Simulation summary

crystal, space group, case, functional, volume change on inserting one F atom [Å^3], change in total magnetization of the cell upon insertion of one F atom [μ_B]
ordered W0.5Mo0.5, No. 227, F_i, MS2, 11.5, 0.00